tetragonal Ca2AlC4 in I4/mmm, tetragonal
functional: HSE06
calculated band gap: 0.0 eV

NaBiHf2O6 in R3, +3% uniaxial strain along [11-20]
functional: r2SCAN
static dielectric constant: 34

cubic TiTaCr4 in F-43m, cubic, (110) in-plane biaxial strain of -1%
functional: HSE03+SOC
calculated band gap: 0.0 eV

tetragonal ZnGa2SiAs4 in I-42m, tetragonal, (100) in-plane biaxial strain of -2%
functional: OFR2
calculated band gap: 1.1 eV

orthorhombic Hf2WN3 in Immm, orthorhombic
functional: HSE06
volume: 11 Å³/atom

hexagonal BiTeF in P63mc, hexagonal, (0001) in-plane biaxial strain of -2%
functional: PBEsol
remark: without LO-TO splitting
highest zone-center phonon: 223 cm-1

hexagonal YNi3Cu2 in P6/mmm, hexagonal
functional: HSE06
density of states within about 0.2 eV of the Fermi level: 0.409 states/eV per atom
shear modulus (Hill average): 61.35 GPa
Young's modulus (Hill average): 160.0 GPa
elastic constant C11: 211.6 GPa
elastic constant C12: 97.97 GPa
elastic constant C13: 88.08 GPa

L12 NbRu3 in Pm-3m, +1% uniaxial strain along [001]
functional: PET-OMAD-S (machine-learned potential)
lowest optical phonon at the zone centre (negative if imaginary): 144.4 cm⁻¹

BaAu2O4 in I41/a
functional: r2SCAN+D3(BJ)-ATM
calculated band gap: 1.9 eV

tetragonal Cu2HgPbS4 in I-42m, tetragonal, at p = 4 GPa
functional: PBEsol
calculated band gap: 0.0 eV

tetragonal AgScGeS4 in I-4, tetragonal, in the AgAlGeS4 lattice
functional: HSE06
calculated smallest direct gap: 2.809 eV

LaPdSn in P-6m2
functional: PBEsol
calculated band gap: 0.0 eV

hexagonal Ca2PdAgP2 in P-6m2, hexagonal
functional: PBEsol
Poisson's ratio (Hill average): 0.303
longitudinal speed of sound in a polycrystal: 5.043 km/s
transverse speed of sound in a polycrystal: 2.682 km/s
elastic Debye temperature: 329.6 K

tetragonal BaYNO in P4/mmm, tetragonal
functional: HSE12s
calculated band gap: 1.0 eV

rhombohedral ZnCd5O6 in R32, rhombohedral
functional: OFR2
volume: 15 Å³/atom

monoclinic ZnCd2C3N6 in C2/m, monoclinic, biaxially strained by +2% in the (010) plane, cell otherwise fixed
functional: PBEsol
energy relative to the unstrained cell: 8.584 meV/atom
mean in-plane stress, positive in tension: 5.402 GPa

rhombohedral NaIrSe2 in R3m, rhombohedral
functional: PET-MAD-S 1.6 (machine-learned potential)
remark: without LO-TO splitting
highest zone-center phonon: 212 cm-1

hexagonal NaMgAt3 in P63/mmc, hexagonal, at p = 3 GPa
functional: PBEsol
lowest optical phonon at the zone centre (negative if imaginary): -63.25 cm⁻¹

hexagonal ordered Mg0.5Zn1.5Ag in P6/mmm, hexagonal
functional: HSE06
density of states within about 0.2 eV of the Fermi level: 0.248 states/eV per atom

cubic Pt7Te in Fm-3m, cubic
functional: PET-MAD-S 1.6 (machine-learned potential)
bulk modulus: 205 GPa

hexagonal KNaS in P63/mmc, hexagonal
functional: LDA
remark: doubtful: it relaxed to a cell whose proportions differ from the given one's by over 8%
electron effective mass: 0.26 m_e

cubic LiZrPtIn in F-43m, cubic
functional: vdW-DF3-opt2
bulk modulus: 127 GPa

γ-FeSi2
functional: WC
density of states within about 0.2 eV of the Fermi level: 0.878 states/eV per atom
mean Fermi velocity: 4.073 10⁵ m/s

cubic CaMgZnAl in F-43m, cubic, at p = 3 GPa
functional: LAK
density of states within about 0.2 eV of the Fermi level: 0.260 states/eV per atom
mean Fermi velocity: 10.39 10⁵ m/s